With r²SCAN, we obtain for monoclinic LiSn2BiSe4 [P2/m] a cell length a of 7.207 angstrom, a lattice constant b of 4.205 angstrom and a unit cell dimension c of 7.218 angstrom.
Calculations on monoclinic Bi3AsS3(010) [P2_1/m] (8.2 Å film) with LDA (remark: doubtful: it includes the strain energy of another functional's geometry) yield a surface energy of 0.54 J m-2.
Calculations on a Pt atom occupying a Si lattice site in α-cristobalite SiO2 (1 in 8) with HSE06 yield a calculated largest energy gap near the Fermi level of 3.131 eV, a calculated highest occupied to lowest unoccupied eigenvalue gap of 1.677 eV, a M_tot per cell of 2 μB and a maximum spin magnetic moment on a single atom of 0.845 μB. Experiment gives undoped SiO2 (amorphous, fused silica) a band gap of 9.0 eV (298 K).
With mBEEF, we obtain for a neutral Cl antisite on the S site in a sheet of AlSCl (36-atom cell) a calculated largest energy gap near the Fermi level of 3.892 eV and a calculated highest occupied to lowest unoccupied eigenvalue gap of 0.000 eV.